Calculated properties

AsAu$_{2}$LaSb in P4/nmm, on the lattice of LaPd2SbAs by r2SCAN+SOC (remark: doubtful) → density of states within about 0.2 eV of the Fermi level 0.235 states/eV per atom
OSSb in I4/mmm, at 4 GPa by DFT (r2SCAN) → density of states within about 0.2 eV of the Fermi level 0.073 states/eV per atom